Formula & System & Theory & Remark & Result \\
\hline
clean surface of InGaZnO4 in the amorphous phase & C atom (in C5HF6O2; bonded to 3 F and C; one of 2 alike) of reacted hexafluoroacetylacetone (enol) (split into C5HF6O2 (on In and Zn) and H (on O)), coverage 0.86 per nm² & r²SCAN ΔSCF on r²SCAN+rVV10 geometries & not checked against measurements; one small patch, and a learned potential made the glass; other products may be lower & initial-state part of the C 1s shift (relative to C bonded to 3 F and C in gaseous Hhfac, a mean over 2 such atoms) 0.32 eV \\
clean (-111)-oriented monoclinic ZrO2 surface & C atom (bonded to O and Co, and to O of the surface) of intact adsorbed CoCp(CO)2, coverage 0.75 per nm² & r²SCAN ΔSCF on r²SCAN+rVV10 geometries & not checked against measurements & initial-state part of the C 1s shift (relative to C bonded to O and Co in gaseous CoCp(CO)2) 0.77 eV \\
hydroxylated α-cristobalite SiO2(101) (single silanols, 4.9 OH/nm²) & C atom (in C10H10LaO3; bonded to H, O and 2 C; one of 2 alike) of the adsorbed product of the step O-La(C5H5)2* + O3 → O-La(C5H5)(C5H5O3)* (earlier: LaCp3 binds at O-H and loses Cp as CpH), coverage 0.61 per nm² & r²SCAN ΔSCF on r²SCAN+rVV10 geometries & not checked against measurements; the product may have lower forms & initial-state part of the C 1s shift (relative to C bonded to H, 2 C and La in gaseous LaCp3) 1.90 eV \\
amorphous Si3N4 (NH2: 4.3 nm⁻², NH: 4.3 nm⁻²) & C atom (bonded to H and 2 C; one of 3 alike) of intact adsorbed pyridine, coverage 0.86 per nm² & r²SCAN ΔSCF on r²SCAN+rVV10 geometries & not checked against measurements; one small patch, and a learned potential made the glass; the surface is metastable, as it has a lower form & initial-state part of the C 1s shift (relative to C bonded to H and 2 C in gaseous pyridine, a mean over 3 such atoms) 0.33 eV \\
bare monoclinic HfO2(-111) & C atom (bonded to O and Co, and to O of the surface) of intact adsorbed CoCp(CO)2, coverage 0.76 per nm² & r²SCAN ΔSCF on r²SCAN+rVV10 geometries & not checked against measurements & initial-state part of the C 1s shift (relative to C bonded to O and Co in gaseous CoCp(CO)2) 0.94 eV \\
SiO2 on 4H-SiC(11-20) & C atom (bonded to 1 H at 1.10 Å and 3 Si at 1.85 to 1.86 Å; bonded to the added H; 0.7 Å into the 4H-SiC from the interface) at a Si vacancy with added 2 H (charge -1; spin moment 1 μB; 2.1 Å into the 4H-SiC from the interface) in a stack & PBEsol ΔSCF on HSE06 geometries & atoms' shifts narrowly missed their lab check; one small model of the interface & initial-state part of ΔEB(C 1s) w.r.t. the mean EB of interior sites in 4H-SiC with the defect absent -0.99 eV; core-hole relaxation contribution to the C 1s chemical shift vs. the defect-free 4H-SiC interior average 0.49 eV \\